Simulation summary

With HISS, we obtain for an O vacancy defect next to a Mg substitutional on Hf in monoclinic HfO2 (space group P21/c, #14) (O site, CN = 3 (Hf), d_avg = 2.08 Å, M = 1 μB (q = -1), 0 μB (q = -2), metastable at q = -2) (remark: the host also self-traps holes; such values missed their lab check) a spectral width of the emission at T = 0 K (h⁺ capture, initial q = -2) of 0.52 eV. With DD-r²SCAN, we obtain for Rh on Hf's site in HfZrO4 (space group Pc) (net spin 1 μB at charge -2 and 0 μB at charge -3, in a metastable form at charge -2) (remark: such values missed their lab check) a luminescence band width at 0 K for capture of an electron by the defect with charge -2 of 0.52 eV.